When Fe1 Sb1 V1 (P6_3/mmc) (uniaxially strained by -3% along [1-100]) is calculated with DFT-HSE06 (remark: doubtful), the spin polarisation near the Fermi level is 8.33 % and the largest spin moment on one atom is 2.570 μB.
When Ca2 O6 Ti1 Zr1 (C2/m) is calculated with r2SCAN+D3(BJ)-ATM (remark: without LO-TO splitting), the highest zone-center phonon is 816 cm⁻¹.
When beta-TiBr3 (P63/mcm) is calculated with rVV10 (remark: doubtful: the k-mesh, or the interpolation on it, may be too coarse), the magnetic moment is 0.04 μB per atom.
We ran DD-r2SCANH on zinc silicon nitride (R3m) (applied [1-100]–[0001] shear of +6.75%) and found that its calculated band gap is 2.34 eV.